Simulation summary

wz-ZnO with a cation-site Mg concentration of 50%, (0001) layer biaxially strained by -3%, one Zn24Mg24O48 quasirandom cell, no configurational averaging / r²SCAN (remark: not checked against measurements) / unit-cell dimension a: 3.156 Å / c lattice parameter: 5.305 Å
ZnO:Mo (P63mc, [Mo] = 2.6×10²¹ cm⁻³, 6.25% of Zn sites), periodic dopants in the neutral charge state, lattice vectors of the r2SCAN-relaxed undoped host, spin-orbit effects omitted / r²SCAN (remark: not checked against measurements) / ΔE_VBM (doped − undoped, lowest sublevel, maj. spin): -0.039 eV / majority-spin VB edge spectral weight in the lowest split component: 69 % / shift of the second-lowest majority-spin VBM-derived level upon doping: 3.072 eV / 2nd-lowest E_v sublevel spectral weight (majority spin): 8 %